Computed values

With r²SCAN ΔSCF, we obtain for the Cl_O-F_O complex in baddeleyite (zirconium oxide) (charge +2, on the O site with 3 Zr at 2.05 to 2.16 Å, atom: Zr with 5 O at 2.01 to 2.27 Å, 1 F at 2.43 Å and 1 Cl at 2.44 Å, 2.4 Å from the defect) (remark: such values missed their lab check, which had only other elements) a ΔE_B(Zr 3d) relative to the perfect crystal of 0.51 eV, an initial-state component of the zirconium 3d XPS chemical shift, referenced to the defect-free host of 0.54 eV and a final-state term of the Zr 3d CLS (referenced to the defect-free bulk) of -0.03 eV.